Calculated properties

* cobalt monosilicide (P2₁3, No. 198), self-supporting film (orientation (100), thickness 0.66 nm), 12 atomic layers, both faces Co/Si-terminated and cut 0.87 Å above the next Co/Si layer, with 5.2 O atoms/nm² adsorbed in an ordered layer on the top face, 300 K, current along the more conductive in-plane <100> axis: RPBE on rescaled r2SCAN geometries (remark: not checked against measurements) ballistic conductance per width (Fermi level shifted by -0.2 eV) 2.28 G₀/nm, ballistic conductance per width (Fermi level shifted by -0.1 eV) 2.35 G₀/nm, ballistic conductance per width (Fermi level shifted by +0.1 eV) 2.37 G₀/nm, ballistic conductance per width (Fermi level shifted by +0.2 eV) 2.86 G₀/nm
* ruthenium metal (P6₃/mmc, No. 194), self-supporting film (orientation (0001), thickness 0.64 nm), 3 atomic layers, with 7.9 F atoms/nm² adsorbed in an ordered layer on the top face, 300 K, current along [11-20]: RPBE on rescaled r2SCAN geometries (remark: not checked against measurements) ballistic conductance per width 11.7 G₀/nm, ballistic conductance per cross-sectional area 1.41 ×10¹⁵ S/m², ratio to the bulk's ballistic conductance per area 0.981, ratio to the bulk's conductivity (at the same constant relaxation time) 0.828, ratio to the clean film's ballistic conductance (along the same crystal direction) 0.875
* molybdenum disilicide (I4/mmm, No. 139), self-supporting film (orientation (001), thickness 1.17 nm), 9 atomic layers, both faces Si-terminated and cut 1.29 Å above the next Mo layer, with 9.7 O atoms/nm² adsorbed in an ordered layer on the top face, 300 K, current along [010]: RPBE on rescaled r2SCAN geometries (remark: not checked against measurements; partly reconstructed from the ideal cut) ballistic conductance per width (Fermi level shifted by -0.2 eV) 4.85 G₀/nm, ballistic conductance per width (Fermi level shifted by -0.1 eV) 3.57 G₀/nm, ballistic conductance per width (Fermi level shifted by +0.1 eV) 4.96 G₀/nm, ballistic conductance per width (Fermi level shifted by +0.2 eV) 5.99 G₀/nm
* molybdenum phosphide (P6̄m2, No. 187), self-supporting film (orientation (0001), thickness 3.02 nm), 19 atomic layers, both faces Mo-terminated, 300 K, current along [11-20]: PBEsol on rescaled r2SCAN geometries (remark: not checked against measurements) ballistic conductance per width (Fermi level shifted by -0.2 eV) 22.9 G₀/nm, ballistic conductance per width (Fermi level shifted by -0.1 eV) 24.3 G₀/nm, ballistic conductance per width (Fermi level shifted by +0.1 eV) 21.7 G₀/nm, ballistic conductance per width (Fermi level shifted by +0.2 eV) 21.0 G₀/nm
* nickel disilicide (Fm3̄m, No. 225), self-supporting film (orientation (111), thickness 0.62 nm), 6 atomic layers, both faces Si-terminated and cut 0.78 Å above the next Ni layer, with 8 N atoms/nm² adsorbed in an ordered layer on the top face, 300 K, current along [1-21]: r²SCAN (remark: not checked against measurements; the adsorbed layer is unstable against desorbing as molecules) ballistic conductance per width 4.28 G₀/nm, ballistic conductance per cross-sectional area 0.533 ×10¹⁵ S/m², ratio to the bulk's ballistic conductance per area 0.933, ratio to the bulk's conductivity (at the same constant relaxation time) 0.756
* TaP (I41md), free-standing 1.14 nm thick (001) film, 8 atomic layers, unlike faces with the top one Ta-terminated, 300 K, current along the more conductive in-plane <100> axis: PBEsol + non-self-consistent spin-orbit coupling on rescaled r2SCAN geometries (remark: not checked against measurements; functionals differ widely on its moments) ballistic conductance per width 9.52 G₀/nm, ballistic conductance per cross-sectional area 0.651 ×10¹⁵ S/m², ratio to the bulk's ballistic conductance per area 18.2, ratio to the bulk's conductivity (at the same constant relaxation time) 13.6
* copper (Fm3̄m, No. 225), self-supporting film (orientation (111), thickness 3.92 nm), 19 atomic layers, 300 K, current along [10-1]: RPBE on rescaled r2SCAN geometries (remark: not checked against measurements) ballistic conductance per width 57.5 G₀/nm, ballistic conductance per cross-sectional area 1.11 ×10¹⁵ S/m², ratio to the bulk's ballistic conductance per area 0.989, ratio to the bulk's conductivity (at the same constant relaxation time) 0.936
* tantalum metal (Im3̄m, No. 229), self-supporting film (orientation (100), thickness 2.98 nm), 18 atomic layers, 300 K, current along [011]: RPBE on rescaled r2SCAN geometries (remark: not checked against measurements) ballistic conductance per width 49.2 G₀/nm, ballistic conductance per cross-sectional area 1.27 ×10¹⁵ S/m², ratio to the bulk's ballistic conductance per area 0.753, ratio to the bulk's conductivity (at the same constant relaxation time) 0.659
* titanium monosilicide (Pnma, No. 62), self-supporting film (orientation (010), thickness 0.91 nm), 5 atomic layers, 300 K, current along [001]: RPBE on rescaled r2SCAN geometries (remark: not checked against measurements; very sensitive to the Fermi level) ballistic conductance per width 2.00 G₀/nm, ballistic conductance per cross-sectional area 0.169 ×10¹⁵ S/m², ratio to the bulk's ballistic conductance per area 0.719, ratio to the bulk's conductivity (at the same constant relaxation time) 0.381
* elemental silver (Fm3̄m, No. 225), self-supporting film (orientation (110), thickness 1.16 nm), 8 atomic layers, 300 K, current along [001]: RPBE on rescaled r2SCAN geometries (remark: not checked against measurements) ballistic conductance per width 11.2 G₀/nm, ballistic conductance per cross-sectional area 0.731 ×10¹⁵ S/m², ratio to the bulk's ballistic conductance per area 0.888, ratio to the bulk's conductivity (at the same constant relaxation time) 0.750
* titanium disilicide (Fddd, No. 70), self-supporting film (orientation (001), thickness 1.07 nm), with a the shortest axis and c the longest, 5 atomic layers, 300 K, current along [100]: PBEsol on rescaled r2SCAN geometries (remark: not checked against measurements; functionals differ widely on its moments) ballistic conductance per width 6.55 G₀/nm, ballistic conductance per cross-sectional area 0.478 ×10¹⁵ S/m², ratio to the bulk's ballistic conductance per area 0.711, ratio to the bulk's conductivity (at the same constant relaxation time) 0.451
* copper dialuminide (I4/mcm, No. 140), self-supporting film (orientation (101), thickness 0.37 nm), 6 atomic layers, both faces Al-terminated and cut 0.34 Å above the next Cu layer, 300 K, current along [010]: RPBE on rescaled r2SCAN geometries (remark: not checked against measurements) ballistic conductance per width (Fermi level shifted by -0.2 eV) 4.92 G₀/nm, ballistic conductance per width (Fermi level shifted by -0.1 eV) 4.58 G₀/nm, ballistic conductance per width (Fermi level shifted by +0.1 eV) 4.24 G₀/nm, ballistic conductance per width (Fermi level shifted by +0.2 eV) 3.86 G₀/nm
* cobalt disilicide (Fm3̄m, No. 225), self-supporting film (orientation (111), thickness 0.92 nm), 9 atomic layers, both faces Si-terminated and cut 0.77 Å above the next Co layer, 300 K, current along [10-1]: RPBE on rescaled r2SCAN geometries (remark: not checked against measurements) ballistic conductance per width (Fermi level shifted by -0.2 eV) 12.3 G₀/nm, ballistic conductance per width (Fermi level shifted by -0.1 eV) 12.5 G₀/nm, ballistic conductance per width (Fermi level shifted by +0.1 eV) 9.72 G₀/nm, ballistic conductance per width (Fermi level shifted by +0.2 eV) 7.63 G₀/nm
* gold (Fm3̄m, No. 225), self-supporting film (orientation (110), thickness 1.75 nm), 12 atomic layers, 300 K, current along [001]: RPBE on rescaled r2SCAN geometries (remark: not checked against measurements) ballistic conductance per width (Fermi level shifted by -0.2 eV) 15.9 G₀/nm, ballistic conductance per width (Fermi level shifted by -0.1 eV) 16.0 G₀/nm, ballistic conductance per width (Fermi level shifted by +0.1 eV) 16.5 G₀/nm, ballistic conductance per width (Fermi level shifted by +0.2 eV) 16.7 G₀/nm
* NbSi2 (P6222), free-standing 0.44 nm thick (0001) film, 2 atomic layers, 300 K, current along [10-10]: RPBE on rescaled r2SCAN geometries (remark: not checked against measurements) ballistic conductance per width (Fermi level shifted by -0.2 eV) 3.84 G₀/nm, ballistic conductance per width (Fermi level shifted by -0.1 eV) 4.32 G₀/nm, ballistic conductance per width (Fermi level shifted by +0.1 eV) 4.43 G₀/nm, ballistic conductance per width (Fermi level shifted by +0.2 eV) 3.76 G₀/nm
* TiAl (P4/mmm), free-standing 0.61 nm thick (001) film, indices of the four-atom cell, 3 atomic layers, both faces Al-terminated, 300 K, current along [100]: r²SCAN (remark: not checked against measurements) ballistic conductance per width 2.46 G₀/nm, ballistic conductance per cross-sectional area 0.312 ×10¹⁵ S/m², ratio to the bulk's ballistic conductance per area 0.366, ratio to the bulk's conductivity (at the same constant relaxation time) 0.330